First-principles data

GGA-PBEsol gives MgAg2SiS4 (space group I-42m) a VRH shear modulus G of 17.89 GPa, a Hill Young's modulus E_H of 49.33 GPa, a C11 of 83.87 GPa, a C12 of 61.09 GPa and a C13 of 59.08 GPa. r²SCAN gives Zn4As2Se (space group Cmcm, orthorhombic) a calculated largest gap near E_F of 0.687 eV and a calculated HOMO-LUMO gap of 0.687 eV. vdW-DF2 gives Al incorporated on the Zn sublattice (Al_{Zn}) (site 4 of 5) in Sr2PtZn7 (space group C222, orthorhombic) (1 in every 21 substituted) (remark: doubtful: it includes the strain energy of another functional's geometry) an energy of substitution of 0.06 eV. PET-OMat-S (machine-learned potential) predicts that a neutral Ni-on-Y antisite (Ni_{Y}) in MgCu4Sn-type MgYNi4 (supercell size: 24 atoms, reference: pure elements) has a formation enthalpy of 2.56 eV.